| Formula | Symmetry | Case | Method | Remark | Result |
|---|---|---|---|---|---|
| NbW4Mo | C2/m | (100) surface, 11.7 Å film | DFT-r2SCAN | - | mean nearest-neighbour distance 2.641 Å; separation of the film's two opposite outermost atomic planes 10.09 Å; minimum interatomic distance 2.545 Å |
| Cs₄RhO₄(100) surface | I4/m, No. 87 | t_film = 4.3 Å | DFT-HSE06 | not the ground state | mean nearest-neighbour distance 2.359 Å; separation of the film's two opposite outermost atomic planes 3.851 Å; minimum interatomic distance 1.891 Å |
| LaY₃In₂ | - | (110) surface slab, t_film ≈ 9 Å, surface ∥ parent {10-10}_hex, Al replacing the outermost In | DFT-PBEsol | - | mean nearest-neighbour distance 3.018 Å; distance between the outermost atomic planes 7.567 Å; substituent–host NN distance in the slab 2.867 Å |
| Mn₂Ag₂AsS₆(110) surface | C2/m, No. 12 | t_film = 10.1 Å | DFT-PBEsol | not the ground state | mean nearest-neighbour distance 2.286 Å; separation of the film's two opposite outermost atomic planes 8.410 Å; minimum interatomic distance 2.223 Å |
| Sr2CdSb2 | Cmc21 | (010) surface, 8.8 Å film | DFT-HSE06 | - | mean nearest-neighbour distance 3.044 Å; separation of the film's two opposite outermost atomic planes 6.655 Å; minimum interatomic distance 2.837 Å |
| Sc₂Zn₂Sn(100) surface | P4/mbm, No. 127 | t_film = 13.6 Å | DFT-r2SCAN | - | mean nearest-neighbour distance 2.668 Å; separation of the film's two opposite outermost atomic planes 12.38 Å; minimum interatomic distance 2.411 Å |
| Y₃Co₂(0001) surface | P3̄m1, No. 164 | t_film = 11.6 Å | DFT-PBEsol | - | mean nearest-neighbour distance 2.744 Å; separation of the film's two opposite outermost atomic planes 9.622 Å; minimum interatomic distance 2.728 Å |
| TiNi₂Cu(110) surface | P4/mmm, No. 123 | t_film = 10.7 Å | DFT-r2SCAN | - | mean nearest-neighbour distance 2.441 Å; separation of the film's two opposite outermost atomic planes 8.702 Å; minimum interatomic distance 2.374 Å |
| FeNi₂ | - | (001) surface slab, thickness ≈ 9 Å, Pt substituted for the outermost Fe | DFT-PBEsol | - | mean nearest-neighbour distance 2.420 Å; distance between the outermost atomic planes 7.235 Å; substituent–host NN distance in the slab 2.500 Å |
| Hf₂TiSe₆ | P3̄1m, No. 162 | free-standing 2D crystal, 2L | HSE06+D3 | - | mean nearest-neighbour distance 2.586 Å; distance between the outermost atomic planes 9.409 Å; average spacing between adjacent layers 6.324 Å |
| Pd₆CuAl₂(100) surface | Fmmm, No. 69 | t_film = 6.0 Å | DFT-r2SCAN | - | mean nearest-neighbour distance 2.511 Å; separation of the film's two opposite outermost atomic planes 4.148 Å; minimum interatomic distance 2.480 Å |
| Ni₂ZrGe₂(100) surface | I4/mmm, No. 139 | t_film = 5.7 Å | DFT-r2SCAN | - | mean nearest-neighbour distance 2.380 Å; separation of the film's two opposite outermost atomic planes 4.409 Å; minimum interatomic distance 2.230 Å |